Computed values

At the LDA level, HgMgTe$_{4}$Zn$_{2}$ [Aem2] (remark: doubtful: it includes the strain energy of another functional's geometry) shows an energy relative to the I-42m order of -4.292 meV/atom.
At the PBEsol level, Al$_{2}$LiNaSe$_{4}$ [Pmm2] shows an energy relative to the I-42m order of -1.530 meV/atom.
At the SCAN0 level, AgAlMg$_{2}$S$_{4}$ [I$\bar{4}$] (remark: doubtful: it includes the strain energy of another functional's geometry) shows an energy relative to the I-42m order of 15.66 meV/atom.
According to BEEF-vdW, Ag$_{2}$GeMgSe$_{4}$ [Ama2] (remark: doubtful: it includes the strain energy of another functional's geometry) has an energy relative to the I-42m order of 85.67 meV/atom.
According to HSE06, Cu2InGaTe4 [Pmm2] (remark: doubtful: it includes the strain energy of another functional's geometry) has an energy relative to the I-42m order of 3.522 meV/atom.
According to ωB97X, Hg$_{3}$MgSe$_{4}$ [Pmm2] (remark: doubtful: it includes the strain energy of another functional's geometry) has an energy relative to the I-42m order of -0.399 meV/atom.
According to PBEsol+D3(BJ), Hg3ZnTe4 [Pc] (remark: doubtful: it includes the strain energy of another functional's geometry) has an energy relative to the I-42m order of 4.019 meV/atom.
According to N12, Cu$_{2}$MgTe$_{4}$Ti [Amm2] (remark: doubtful: it includes the strain energy of another functional's geometry) has an energy relative to the I-42m order of 47.59 meV/atom.
According to PBEsol+D3(BJ), BeCu2PbSe4 [Aem2] (remark: doubtful: it includes the strain energy of another functional's geometry) has an energy relative to the I-42m order of 10.05 meV/atom.
According to PBE0, Al4AsSb3 [Pc] (remark: doubtful: it includes the strain energy of another functional's geometry) has an energy relative to the I-42m order of 4.182 meV/atom.
At the Stillinger-Weber (force field) level, Hg$_{2}$SeTe [I2$_{1}$2$_{1}$2$_{1}$] shows an energy relative to the I-42m order of -1.173 meV/atom.
At the r²SCAN level, AgFe2GaTe4 [Aem2] (remark: not the ground state; doubtful: it includes the strain energy of another functional's geometry) shows an energy relative to the I-42m order of 0.326 meV/atom.
At the r2SCAN+SOC level, Br$_{4}$HgLi$_{2}$ [Ama2] shows an energy relative to the I-42m order of 12.97 meV/atom.
At the PBEsol level, Be$_{2}$CuScTe$_{4}$ [Aem2] shows an energy relative to the I-42m order of 1.205 meV/atom.
At the PBE0 level, BeMgSe$_{4}$Zn$_{2}$ [Ama2] (remark: doubtful: it includes the strain energy of another functional's geometry) shows an energy relative to the I-42m order of 11.49 meV/atom.
At the PBEsol level, Ag$_{2}$Cl$_{4}$CuLi [Amm2] shows an energy relative to the I-42m order of 0.230 meV/atom.